DFT results

H interstitial defect near the Al2SiO5–GaN(0001) interface, 2.8 Å into the amorphous Al2SiO5 from interface 2, the N face, (000-1), of GaN against Al2SiO5, bonded to 1 O at charge +1, bonded to 1 Al at charge -1
functional: TASK
remark: one site in one model; not converged with the cell's size; its depth differs with its charge; the same calculation in HSE06 missed its lab check
transition level above valence band of GaN (+1/-1): 2.88 eV

hafnon (HfSiO4), silicon–silicon defect pair (Si_Hf–Si_Hf), charge 0
functional: r²SCAN
Bader charge of O (mean over 2 atoms 3.7 Å from the defect's centre, the lower in value of 2 sorts there): -1.57 e
Bader charge of O (mean over 2 atoms 3.7 Å from the defect's centre, the higher in value of 2 sorts there): -1.48 e

bare Ru(0001), band of the rock of CH3 bonded to C (mixed with the skeletal bend at CH bonded to two C and O; the 4th highest in wavenumber of 4 such; one mode per cell) at the reacting site after the step AlMe2(OiPr) → AlMe(OiPr)* + Me*, 1.0 nm² cell
functional: rev-vdW-DF2
remark: not checked against measurements; the product may have lower forms
infrared intensity (per cell, field normal to the surface): 0.2 km/mol

unsupported 7-cation-layer slab model of the (0001) surface of α-Al2O3 (corundum, R-3c), indexed on a 4.8 × 4.8 × 13.0 Å cell, 2×2 cell, bare, doped with 2 N for O and 1 O vacancy per 78 Å² cell, dopants in the outermost cation layer
functional: r2SCAN+rVV10
remark: not checked against measurements
mean number of cations bound to N: 4
mean bond length of N: 1.900 Å
mean Bader charge of N: -2.33 e
shortest distance from N to N: 3.60 Å
shortest distance from N to O vacancy: 2.32 Å
mean change in the bond vectors far from the dopants: 0.00 Å